| crystal | symmetry | system | method | remark | result |
|---|---|---|---|---|---|
| Ta4Mo3 | I4/mmm | - | WC | - | density of states within about 0.2 eV of the Fermi level 0.781 states/eV per atom |
| TlMgGaCl6 | P312 | - | PBEsol | - | static dielectric constant 10 |
| tetragonal ordered AlP0.2Sb0.8 | I-4 | biaxial ε∥ = -2.4%, (001) plane | r²SCAN | - | strain normal to the (001) plane 2.232 % |
| Y2AlInI8 | P-1 | - | r²SCAN+rVV10 | - | volume 41 Å³ per atom |
| orthorhombic Ta5V | Cmmm | biaxial ε∥ = +0.75%, (010) plane | r²SCAN | without LO-TO splitting | highest zone-center phonon 220 cm⁻¹ |
| RbNaMg2P2 | P4mm | - | PBEsol | - | elastic Debye temperature 288.4 K |
| orthorhombic Ti2IrSi5 | C222 | - | PBEsol | - | elastic Debye temperature 491.8 K |
| tetragonal ZnGa2SnN4 | I-42m | - | PBEsol | - | elastic constant C13 135.9 GPa; elastic constant C33 241.3 GPa; elastic constant C44 121.4 GPa; Poisson's ratio (Hill average) 0.286; longitudinal speed of sound in a polycrystal 6.606 km/s; transverse speed of sound in a polycrystal 3.615 km/s |
| tetragonal In3Ir2Ag | P4/mmm | - | LAK | - | density of states within about 0.2 eV of the Fermi level 0.334 states/eV per atom |
| monoclinic Cd3Zn3S2Te4 | Cm | - | HSE06 | - | formation energy -0.6 eV per atom |
| CePdP | P63/mmc | - | r²SCAN | - | magnetic moment 0.3 μB per atom |
| hexagonal CsLaS2 | P63/mmc | - | SevenNet-l3i5 (machine-learned potential) | - | volume 33 Å³ per atom |
| Y2NiCu | Amm2 | on the lattice of La2NiCu | PBEsol | - | electron-phonon coupling constant λ 0.327; electrons' mean free path at 300 K 5.515 nm |
| rhombohedral La2RhSe | R-3m | - | PBEsol | - | formation energy -1.3 eV per atom |
| hexagonal Ni2Co3Pd | P-6m2 | - | LDA+SOC | - | density of states within about 0.2 eV of the Fermi level 1.121 states/eV per atom; largest spin moment on one atom 1.721 μB; largest orbital moment on one atom, in size 0.079 μB |
| orthorhombic Ti3RuCN | Imm2 | - | r²SCAN+SOC | doubtful: it includes the strain energy of another functional's geometry | formation energy -0.8 eV per atom |